Simulation summary

Crystal & Space group & Theory & Volume [A^3/atom] \\
\hline
orthorhombic Cd$_4$Se$_3$Te & No. 25 & Stillinger-Weber (force field) & 29.2 \\
ordered PbSe$_{0.25}$S$_{0.25}$Te$_{0.5}$ & P4/mmm, tetragonal & WC & 30.8 \\